Computed values

PdBa4 (Pm-3m) by HSE => calculated bandgap energy 0.00 eV
Ta2Cr3C2N3 (P3m1), -0.75% biaxial strain in the (0001) plane by PBEsol+DMFT => maximum dynamically screened moment of a d shell in the paramagnetic state 0.298 μB, largest instantaneous d-shell magnetic moment 1.916 μB, quasiparticle mass renormalization 1.265